{"compound": "Ca3Ir2Zn3", "space_group": "Cmcm", "method": "MACE-MPA-0 (machine-learned potential)", "modulus of rigidity (Hill average) [GPa]": 20.59, "Young's modulus E in the Hill approximation [GPa]": 54.67, "isotropic Poisson ratio (VRH)": 0.327, "polycrystalline P-wave velocity [km s⁻¹]": 3.453, "aggregate shear-wave velocity V_S [km s⁻¹]": 1.750, "elastic Debye temperature θ_D [K]": 209.6}
{"compound": "TiNbMoCo", "space_group": "Imm2", "method": "PET-OMat-S (machine-learned potential)", "modulus of rigidity (Hill average) [GPa]": 55.07, "Young's modulus E in the Hill approximation [GPa]": 149.2, "isotropic Poisson ratio (VRH)": 0.355, "polycrystalline P-wave velocity [km s⁻¹]": 5.527, "aggregate shear-wave velocity V_S [km s⁻¹]": 2.621, "elastic Debye temperature θ_D [K]": 353.6}
{"compound": "Mg4SnGeO8", "space_group": "F-43m", "method": "rigid-ion Morse (force field)", "modulus of rigidity (Hill average) [GPa]": 62.02, "Young's modulus E in the Hill approximation [GPa]": 163.8, "frequency of the highest optical mode at Γ in the computed cell [cm^-1]": 868.0, "ΔH_mix relative to Mg2GeO4 (Fd-3m) and Mg2SnO4 (Fd-3m) [meV per atom]": 10.49, "isotropic Poisson ratio (VRH)": 0.321, "polycrystalline P-wave velocity [km s⁻¹]": 7.242}
{"compound": "Ti2GaN", "space_group": "R3m", "method": "PET-OMat-S (machine-learned potential)", "modulus of rigidity (Hill average) [GPa]": 95.91, "Young's modulus E in the Hill approximation [GPa]": 236.8, "single-crystal elastic constant C11 [GPa]": 274.9, "single-crystal elastic constant C12 [GPa]": 69.20, "single-crystal elastic constant C13 [GPa]": 97.93, "single-crystal elastic constant C33 [GPa]": 257.6}
{"compound": "Ca2GeS4", "space_group": "Fddd", "method": "MACE-MPA-0 (machine-learned potential)", "modulus of rigidity (Hill average) [GPa]": 17.74, "Young's modulus E in the Hill approximation [GPa]": 46.75, "isotropic Poisson ratio (VRH)": 0.318, "polycrystalline P-wave velocity [km s⁻¹]": 5.029, "aggregate shear-wave velocity V_S [km s⁻¹]": 2.601, "elastic Debye temperature θ_D [K]": 294.8}
{"compound": "TiCuSb", "space_group": "I4/mmm", "method": "PET-OMAD-S (machine-learned potential)", "modulus of rigidity (Hill average) [GPa]": 53.83, "Young's modulus E in the Hill approximation [GPa]": 139.7, "single-crystal elastic constant C11 [GPa]": 187.6, "single-crystal elastic constant C12 [GPa]": 78.10, "single-crystal elastic constant C13 [GPa]": 76.48, "single-crystal elastic constant C33 [GPa]": 196.4}
{"compound": "AgAuCu12Ga2", "space_group": "Imm2", "method": "PET-MAD-S 1.6 (machine-learned potential)", "modulus of rigidity (Hill average) [GPa]": 45.67, "Young's modulus E in the Hill approximation [GPa]": 122.6, "frequency of the highest optical mode at Γ in the computed cell [cm^-1]": 235.1, "ΔH_mix relative to AuCu6Ga (P-6m2) and AgCu6Ga (P-6m2) [meV per atom]": -0.158, "isotropic Poisson ratio (VRH)": 0.342, "polycrystalline P-wave velocity [km s⁻¹]": 4.380}
{"compound": "Fe5Ge3", "space_group": "Im-3m", "method": "PET-OMat-S (machine-learned potential)", "modulus of rigidity (Hill average) [GPa]": 81.90, "Young's modulus E in the Hill approximation [GPa]": 214.9, "single-crystal elastic constant C11 [GPa]": 278.4, "single-crystal elastic constant C12 [GPa]": 146.2, "single-crystal elastic constant C44 [GPa]": 94.54, "frequency of the highest optical mode at Γ in the computed cell [cm^-1]": 294.6}
{"compound": "NiPd5Si3", "space_group": "Amm2", "method": "r2SCAN", "remark": "doubtful", "modulus of rigidity (Hill average) [GPa]": 43.07, "Young's modulus E in the Hill approximation [GPa]": 120.1, "isotropic Poisson ratio (VRH)": 0.395, "polycrystalline P-wave velocity [km s⁻¹]": 5.209, "aggregate shear-wave velocity V_S [km s⁻¹]": 2.174, "elastic Debye temperature θ_D [K]": 306.2}
{"compound": "Fe6ZrGe4", "space_group": "R-3m", "method": "PET-OMat-S (machine-learned potential)", "remark": "not the ground state", "modulus of rigidity (Hill average) [GPa]": 60.32, "Young's modulus E in the Hill approximation [GPa]": 157.3, "single-crystal elastic constant C11 [GPa]": 249.1, "single-crystal elastic constant C12 [GPa]": 82.87, "single-crystal elastic constant C13 [GPa]": 66.48, "single-crystal elastic constant C33 [GPa]": 275.7}
{"compound": "La6NO5", "space_group": "C2/m", "method": "MACE-MPA-0 (machine-learned potential)", "modulus of rigidity (Hill average) [GPa]": 62.60, "Young's modulus E in the Hill approximation [GPa]": 163.4, "isotropic Poisson ratio (VRH)": 0.305, "polycrystalline P-wave velocity [km s⁻¹]": 5.416, "aggregate shear-wave velocity V_S [km s⁻¹]": 2.868, "elastic Debye temperature θ_D [K]": 372.1}
{"compound": "ordered AgAlTe0.5Se1.5", "space_group": "Fmm2", "method": "PBEsol", "modulus of rigidity (Hill average) [GPa]": 17.07, "Young's modulus E in the Hill approximation [GPa]": 46.59, "frequency of the highest optical mode at Γ in the computed cell [cm^-1]": 374.3, "ΔH_mix relative to AgAlSe2 (P-4m2) and AgAlTe2 (P-4m2) [meV per atom]": 8.249, "isotropic Poisson ratio (VRH)": 0.365, "polycrystalline P-wave velocity [km s⁻¹]": 3.933}
{"compound": "Sr2TaNbN2O4", "space_group": "I4", "method": "HSE06", "modulus of rigidity (Hill average) [GPa]": 93.49, "Young's modulus E in the Hill approximation [GPa]": 225.1, "ΔH_mix relative to SrNbNO2 (I4cm) and SrTaNO2 (I4cm) [meV per atom]": 1.831, "isotropic Poisson ratio (VRH)": 0.204, "polycrystalline P-wave velocity [km s⁻¹]": 6.089, "aggregate shear-wave velocity V_S [km s⁻¹]": 3.713}
{"compound": "Cr4AgZnTe2Se6", "space_group": "R3m", "method": "PET-OMat-S (machine-learned potential)", "modulus of rigidity (Hill average) [GPa]": 22.05, "Young's modulus E in the Hill approximation [GPa]": 59.13, "frequency of the highest optical mode at Γ in the computed cell [cm^-1]": 266.1, "ΔH_mix relative to Cr4AgZnTe8 (F-43m) and Cr4AgZnSe8 (F-43m) [meV per atom]": 14.24, "isotropic Poisson ratio (VRH)": 0.341, "polycrystalline P-wave velocity [km s⁻¹]": 3.978}
{"compound": "ordered Sc0.1In0.3Ga0.2Al0.4N", "space_group": "C2", "method": "PET-MAD-S 1.6 (machine-learned potential)", "modulus of rigidity (Hill average) [GPa]": 86.92, "Young's modulus E in the Hill approximation [GPa]": 223.9, "frequency of the highest optical mode at Γ in the computed cell [cm^-1]": 766.8, "ΔH_mix relative to In2GaAl2N5 (I-4m2) and Sc2GaAl2N5 (I-4m2) [meV per atom]": 4.941, "isotropic Poisson ratio (VRH)": 0.288, "polycrystalline P-wave velocity [km s⁻¹]": 7.499}
{"compound": "SrPb2O2Cl2", "space_group": "C2/m", "method": "rVV10", "modulus of rigidity (Hill average) [GPa]": 12.61, "Young's modulus E in the Hill approximation [GPa]": 33.06, "isotropic Poisson ratio (VRH)": 0.311}